c-Si, complex of substitutional Ge and a H interstitial, charge 0, spin 1/2, about C3v symmetry, nucleus: Si with 4 Si at 2.34 to 2.36 Å, 5.66 Å from the atom with the most spin, mean of 3 alike by PBEsol on HSE06 geometries (remark: this charge is never the stable one; probably depends on the cell's size) -> net spin on the atom (in its Voronoi cell) 0.012 electrons